Calculated properties

Formula; Space group; Case; Functional; Remark; Result
monoclinic Mo₂WS₂Se₄; Cm; -; rev-vdW-DF2; -; reciprocal of the direction-averaged inverse hole effective mass 0.900 m_0
monoclinic Ba₂SiO₄; P2₁/m; biaxial ε_∥ = -3.6%, (100) plane; r²SCAN; doubtful: two programs disagree under PBEsol; "reciprocal of the direction-averaged inverse hole effective mass 6.460 m_0; energy difference ΔE with respect to the unstrained lattice 13.83 meV per atom"
monoclinic C₁₄H₁₄I₆Sn; Cc; -; r2SCAN+rVV10; doubtful; reciprocal of the direction-averaged inverse hole effective mass 1.073 m_0
monoclinic C₅H₁₂N₂S; P2₁/c; under 1 GPa; MS0; -; reciprocal of the direction-averaged inverse hole effective mass 3.296 m_0
trigonal Ga₂P₂SnO₈; P-3; -; BEEF-vdW; -; reciprocal of the direction-averaged inverse hole effective mass 2.915 m_0
orthorhombic GeSi₂O₆; C222; -; mBJ; doubtful; reciprocal of the direction-averaged inverse hole effective mass 3.836 m_0
rhombohedral magnesium cadmium tin sulfide (MgCd₂Sn₂S₅); R-3m; -; PBEsol; doubtful: the gap is so narrow that the bands may be inverted; reciprocal of the direction-averaged inverse hole effective mass 0.376 m_0
monoclinic LiH₄PCO₃; P2₁/c; -; rVV10; doubtful; reciprocal of the direction-averaged inverse hole effective mass 4.150 m_0
trigonal magnesium beryllium cadmium selenide (Mg₂BeCd₃Se₆); P3m1; -; r²SCAN; -; "reciprocal of the direction-averaged inverse hole effective mass 0.414 m_0; Hill-averaged shear modulus G_H 15.57 GPa; Hill Young's modulus E_H 42.57 GPa; second-order elastic constant C11 72.60 GPa; second-order elastic constant C12 43.29 GPa"
tetragonal barium titanium tin oxide (Ba₂TiSnO₆); P4/mmm; strained +1.8% in shear between [001] and [110]; HSE06; doubtful; reciprocal of the direction-averaged inverse hole effective mass 1.110 m_0
triclinic C₉H₅F₃MoO₃; P1; under 2 GPa; optB86b-vdW; doubtful; reciprocal of the direction-averaged inverse hole effective mass 7.683 m_0
orthorhombic Cs₂GeClBr₃; Immm; biaxial ε_∥ = -3%, (001) plane; SCAN; -; reciprocal of the direction-averaged inverse hole effective mass 0.146 m_0
triclinic C₁₄H₁₂N₂O₄; P-1; (001) plane strained biaxially by +1.6%, remaining dimensions unchanged; r2SCAN+D3(BJ); doubtful; reciprocal of the direction-averaged inverse hole effective mass 3.659 m_0
orthorhombic CO₂; Pbcn; -; r2SCAN+D4; doubtful; reciprocal of the direction-averaged inverse hole effective mass 3.591 m_0
triclinic magnesium cadmium mercury selenide (Mg₄CdHgSe₆); P1; -; HSE06; doubtful; reciprocal of the direction-averaged inverse hole effective mass 0.453 m_0
rhombohedral sodium palladium chloride (Na₂PdCl₆); R-3; -; r2SCAN-L; doubtful; reciprocal of the direction-averaged inverse hole effective mass 1.587 m_0
trigonal Sb₄TeSe₃Cl₄; P3m1; -; TM; -; reciprocal of the direction-averaged inverse hole effective mass 1.035 m_0
trigonal Ga₇InSe₇S; P3m1; -; r2SCAN+D3(BJ); -; reciprocal of the direction-averaged inverse hole effective mass 0.336 m_0
Be2SSe; I-42d; -3% biaxial strain in the (100) plane, other dimensions held; TASK; -; reciprocal of the direction-averaged inverse hole effective mass 0.473 m_0
Ca2ZrSnO6; Pmm2; on the lattice of Pb2ZrSnO6; HSE06; doubtful; reciprocal of the direction-averaged inverse hole effective mass 1.544 m_0
orthorhombic CaH₂F₄; Fddd; -; EV93; -; reciprocal of the direction-averaged inverse hole effective mass 4.459 m_0
monoclinic C₅H₄F₂OS₂; C2/c; -; r2SCAN+D3(BJ); doubtful; reciprocal of the direction-averaged inverse hole effective mass 3.771 m_0
rhombohedral indium zirconium iodide (In₂ZrI₆); R-3; -; HLE17; doubtful; reciprocal of the direction-averaged inverse hole effective mass 0.906 m_0
tetragonal silver barium niobium oxide (Ag₂BaNb₂O₇); I4/mmm; -; PBEsol; -; reciprocal of the direction-averaged inverse hole effective mass 1.587 m_0
monoclinic Pb₂CPNIBr; Pm; -; r²SCAN; -; reciprocal of the direction-averaged inverse hole effective mass 0.781 m_0
monoclinic C₂₂H₁₂S₂; P2₁; -; rVV10; -; reciprocal of the direction-averaged inverse hole effective mass 2.024 m_0
eriochalcite (H₄CuO₂Cl₂); -; under 7.5 GPa; LDA+U; -; "reciprocal of the direction-averaged inverse hole effective mass 0.880 m_0; highest spin moment of any atom 0.627 Bohr magnetons"
hexagonal lanthanum scandium iron oxide (La₂ScFeO₆); P-6m2; -; MS2; -; "reciprocal of the direction-averaged inverse hole effective mass 1.250 m_0; highest spin moment of any atom 4.034 Bohr magnetons"
monoclinic C₄H₉N₅; C2/c; -; rVV10; doubtful; reciprocal of the direction-averaged inverse hole effective mass 3.969 m_0
rhombohedral francium chromium selenide (FrCrSe₂); R-3m; -; HSE06; -; "reciprocal of the direction-averaged inverse hole effective mass 0.480 m_0; Hill-averaged shear modulus G_H 28.88 GPa; Hill Young's modulus E_H 71.35 GPa; second-order elastic constant C11 88.23 GPa; second-order elastic constant C12 20.97 GPa; second-order elastic constant C13 23.80 GPa"
monoclinic C₄H₈Cl₂N₈Zn; P2₁/c; under 1.5 GPa; r2SCAN+rVV10; -; reciprocal of the direction-averaged inverse hole effective mass 6.454 m_0
PbBiSe2F; P4/nmm; -; MS2; -; "reciprocal of the direction-averaged inverse hole effective mass 0.168 m_0; median energy of optical excitations 2.132 eV"